Calculated properties

O-doped Ru (11-22) grain boundary (dopant at interstitial position 1, large- and small-volume Ru sites both vacant) / DFT-r2SCAN / GB segregation energy E_seg per defect -1.29 eV / excess volume per unit grain boundary area 1.15 Å
boron dopant replacing silicon at site 1 of atomic plane 3 (coordinated by 4 Si) at the interface between silicon and amorphous Ti0.50Si0.50, wide sample 1 / a tunnelling model on HSE06 with spin–orbit coupling / log base 10 of the area-specific contact resistance in Ω cm² -8.39
Σ11(113) grain boundary in Cu with substitutional S at the loose site in a 2-fold supercell / LDA (VASP, on a learned potential's structure, mesh ang: 32) / GB segregation energy E_seg per defect -0.2 eV / boundary energy γ 0.24 J/m^2
O-decorated Σ3(112) boundary in Mo (interstitial position 2, 3× supercell) / LDA (Quantum ESPRESSO, on a learned potential's structure, mesh ang: 32) / GB segregation energy E_seg per defect -1.50 eV / boundary energy γ -0.0400 J/m^2
O adsorbed on monolayer Ti on Ir/Pt(111) under +0.6% strain / RPA (GPAW, k points: 12) / O chemisorption energy at 1/4 ML -6.23 eV
F2(H3SiO)Si-OCF3 fragmentation with release of COF2 / CCSD(T) at the basis limit / reaction barrier height ΔE‡ 1.473 eV / ΔE_rxn -0.155 eV
Σ = 11 (113) boundary in copper / r2SCAN (VASP, on a learned potential's structure, cutoff ev: 450, mesh ang: 45) / boundary energy γ 0.36 J/m^2
O hopping along O-Si⁴⁺-O in amorphous SiO2, model A (around 123: Si-O-Si 155° and 147°) at +0.1% strain / r2SCAN (VASP, on a learned potential's structure) / migration energy barrier 1.65 eV
P for Ge in the film (site 5, with 3 Ti and 2 Si as neighbours) at a contact of amorphous Ti0.33(Si,Ge)0.67 on Si0.5Ge0.5, sample 3 / a tunnelling model on r2SCAN (VASP, relaxed) / log base 10 of the area-specific contact resistance in Ω cm² -9.13
O/Ru(1 ML)/Os/Ru(0001) system subjected to +3% strain / the mean of r2SCAN and BEEF-vdW / O chemisorption energy at 1/4 ML -2.97 eV / ΔE for exchanging the top two layers in the presence of oxygen 0.19 eV/atom
chemisorbed O on 1 ML Rh/Pt(111) strained by -1.3% / the mean of r2SCAN and BEEF-vdW / O chemisorption energy at 1/4 ML -2.48 eV / E_ads(O) from 1/4 to 1/2 ML -1.93 eV / E_ads(O) from 1/2 to 1 ML -1.29 eV / work function change at 1/4 ML 0.41 eV / perpendicular stretch frequency ν⊥ of O adatoms at 1/4 ML 461 cm⁻¹ / ΔE for exchanging the top two layers in the presence of oxygen 0.34 eV/atom
O2 on (111)-oriented rhodium strained by -2%, with an oxygen adlayer of 1/2 monolayer / r2SCAN (our DFT code) / energy barrier for O2 dissociation 0.42 eV / dissociative ΔE_ads of O2 -1.26 eV / work function of the surface before the arrival of O2 6.33 eV
arsenic dopant replacing silicon at site 4 of atomic plane 3 (coordinated by 4 Si) at the interface between silicon and amorphous Ti0.50Si0.50, sample 26 / a tunnelling model on HSE06 with spin–orbit coupling / log base 10 of the area-specific contact resistance in Ω cm² -9.42
oxygen on Au(111) at -2% strain / r2SCAN (VASP, free layers: 2, k points: 12, layers: 4) / O chemisorption energy at 1/4 ML 0.03 eV / work function change at 1/4 ML 0.74 eV
Σ27(115) grain boundary in Cu with C at interstitial site 2 / r2SCAN (CP2K, on a learned potential's structure, transmission mesh ang: 130) / specific resistance γR 0.696 fΩ m²
As_Si on the film side of the a-Ti0.50(Si,Ge)0.50/Si0.5Ge0.5 contact (wide sample 4, site 22, neighbors: 7 Ti + 1 Ge + 1 Si) / HSE06 with spin–orbit coupling / E_seg relative to the bulk -1.01 eV / electron SBH shift 0.000 eV